- Al$_{3}$Zn$_{3}$Zr$_{2}$ (space group Pmmm), Ti-on-Zr substitution, 1 of 8 replaced: DFT (PBEsol) density of states within about 0.4 eV of the Fermi level 0.299 states/eV per atom
- ordered GaTe$_{0.5}$S$_{0.5}$, neutral S vacancy in a sheet, simulation box of 48 atoms: HISS (remark: doubtful) electron affinity 3.98 eV
- InZr$_{5}$ (space group Cmmm), (100) surface, film thickness 8.8 Å: MACE-MPA-0 (machine-learned potential) surface energy 1.45 J/m²
- NbCrGaC (space group P63mc), (11-20) surface, 4.5 Å film: HSE06 hybrid DFT (remark: doubtful: it includes the strain energy of another functional's geometry) surface energy 2.46 J/m²
- CuNb$_{2}$, thin film exposing the (101) face, thickness: approx. 8 Å: HSE06 hybrid DFT density of states within about 0.2 eV of the Fermi level 0.897 states/eV per atom
- Ir$_{4}$Mn (space group I4/m): BLYP (remark: not the ground state) calculated band gap 0.00 eV
- Cu$_{2}$LaGeSi (space group I4mm), neutral Si vacancy, simulation box of 25 atoms: r2SCAN meta-GGA density of states within about 0.4 eV of the Fermi level 0.322 states/eV per atom
- RhLa$_{2}$Se (space group R$\bar{3}$m), Cl-on-Se substitution, 1 of 7 replaced: N12 (remark: doubtful: it includes the strain energy of another functional's geometry) substitution energy -0.01 eV